[r²SCAN+D4] cadmium(II) hydroxide in Cmc2_1, no. 36: mass density = 5.07 g/cm^3, ΔE vs. competing phases = 26 meV atom⁻¹ [measured: Cd(OH)2 (trigonal, P-3m1): density = 4790 kg/m³ (288 K)]
[r²SCAN+rVV10] Sc2Sn3S7 (scandium tin sulfide) in C2/m, no. 12: mass density = 3.69 g/cm^3, ΔE vs. competing phases = 70 meV atom⁻¹, crystal binding energy relative to isolated atoms = 4.52 eV atom⁻¹